DFT results

[r2SCAN meta-GGA] Mg1 Ni6 Sb1 (Pmm2), 121Sb Mössbauer spectrum: Sb Mössbauer isomer shift with respect to InSb = 3.64 mm/s, eQV_zz(Sb) = 0.98 mm/s, zz component of the Sb electric-field-gradient tensor in its principal axis system = -2.23 ×10²¹ V/m², asymmetry parameter η of the Sb EFG tensor = 0.94
[r2SCAN+U+rVV10] Br6 Pb1 Ti1 Tl1 (P1): effective hole mass 8° away from the [1−11] direction = 3.0 m_e, effective hole mass 21° away from the [10−1] direction = 4.9 m_e, effective hole mass 16° away from the [111] direction = 13 m_e